First-principles data

Formula & Space group & System & Theory & Remark & Result \\
\hline
zinc-blende ZnSe & - & Cl atom occupying a Se lattice site neighboring a Zn vacancy defect (Cl(Se)–Vac(Zn)), charge -1, atom: Cl with 3 Zn at 2.47 to 2.48 Å, part of the defect & r²SCAN ΔSCF & such values missed their lab check, which had only other elements & Cl 2p core-level binding energy shift relative to substitutional Cl on the Se site in charge state +1 -0.79 eV; initial-state Cl 2p binding-energy shift with respect to the Cl_Se defect with charge +1 -0.92 eV; final-state contribution to the Cl 2p core-level shift relative to Cl on the Se site in charge state +1 0.13 eV \\
α-Al2O3 & No. 167 & Ca atom occupying an Al lattice site neighboring a Cl atom occupying an O lattice site (Ca(Al)–Cl(O)), charge 0, atom: Cl with 3 Al at 2.13 to 2.24 Å, 1 Ca at 2.49 Å and 5 O at 2.70 to 2.73 Å, part of the defect & r²SCAN ΔSCF & such values missed their lab check, which had only other elements & Cl 2p core-level binding energy shift relative to substitutional Cl on the O site in charge state +1 -0.82 eV; initial-state Cl 2p binding-energy shift with respect to the Cl_O defect with charge +1 -0.85 eV; final-state contribution to the Cl 2p core-level shift relative to Cl on the O site in charge state +1 0.03 eV \\
2H-WS2 & - & Cl atom occupying a S lattice site neighboring a Mo atom occupying a W lattice site (Cl(S)–Mo(W)), 2H polytype, at the measured lattice, charge +1, atom: Cl with 1 Mo at 2.46 Å, 2 W at 2.46 Å and 7 S at 3.16 to 3.18 Å, part of the defect & PBEsol ΔSCF on r²SCAN geometries & such values missed their lab check, which had only other elements & Cl 2p core-level binding energy shift relative to substitutional Cl on the S site in charge state +1 -0.10 eV \\
Cu2O & Pn-3m & Cl on O's site next to N on O's site, charge 0, atom: Cl with 4 Cu at 2.14 to 2.80 Å, part of the defect & r²SCAN ΔSCF & such values missed their lab check, which had only other elements & Cl 2p core-level binding energy shift relative to substitutional Cl on the O site in charge state +1 -1.39 eV; initial-state Cl 2p binding-energy shift with respect to the Cl_O defect with charge +1 -1.41 eV; final-state contribution to the Cl 2p core-level shift relative to Cl on the O site in charge state +1 0.02 eV \\